Calculated properties

formula; case; theory; remark; quadrupole coupling C_Q of ¹⁷O [MHz]; field-gradient asymmetry η
InGaZnO4 in a low-density amorphous state at 5.24 g/cm³; O atom (bonded to 1 In and 2 Ga at 1.82 to 2.29 Å), defect-free, quenched sample 3; r2SCAN; "such values missed their lab check; a learned potential made the glass"; 4.69; 0.28